## rutile germanium(IV) oxide, (N$_{O}$ + H$_{i}$) complex, charge +1, spin 1/2, about Cs symmetry, nucleus: Ge with 5 O at 1.87 to 1.89 Å and 1 N at 1.95 Å, 1.95 Å from the atom with the most spin
HSE results
remark: the isotropic part lacks core polarization
principal ⁷³Ge hyperfine value (smallest in size): 13.3 MHz
principal ⁷³Ge hyperfine value (middle in size): 13.3 MHz
principal ⁷³Ge hyperfine value (largest in size): 14.5 MHz

## diamond-cubic Ge [Fd-3m], N on Ge's site, at the measured lattice, charge 0, spin 1/2, about C3v symmetry, nucleus: Ge with 1 N at 2.10 Å and 3 Ge at 2.50 Å, 3.44 Å from the atom with the most spin
HSE results
remark: probably depends on the cell's size; sensitive to the k-mesh; rough, as it's sensitive to the k-mesh; the isotropic part lacks core polarization
principal ⁷³Ge hyperfine value (smallest in size): -3.28 MHz
principal ⁷³Ge hyperfine value (middle in size): -3.28 MHz
principal ⁷³Ge hyperfine value (largest in size): -10.7 MHz

## zinc blende SiGe, Cu$_{Si}$ defect, an ordered alloy, charge 0, spin 1/2, about Cs symmetry, nucleus: Ge with 1 Cu at 2.39 Å and 3 Si at 2.39 to 2.40 Å, with the most spin
HSE results
remark: not the lowest state that a search found; not HSE06's ground state; probably depends on the cell's size; a mean over unlike nuclei or directions; sensitive to the k-mesh; rough, as it's sensitive to the k-mesh; the isotropic part lacks core polarization
principal ⁷³Ge hyperfine value (smallest in size): -49.5 MHz
principal ⁷³Ge hyperfine value (middle in size): -49.9 MHz
principal ⁷³Ge hyperfine value (largest in size): -88.0 MHz